Computed values

Q: What does r2SCAN meta-GGA give for a cubic intermetallic ThAu₂In(110) slab (Fm-3m) (terminated by ThAu₂In over ThAu₂In)?
A: The tensile surface stress averaged over directions is 2.6 N/m.

Task: estimate the r2SCAN meta-GGA result for a Ruddlesden–Popper Na₂Gd₂Ti₃O₁₀(001) slab (terminated by Na over O).
Answer: tensile surface stress averaged over directions 0.6 N/m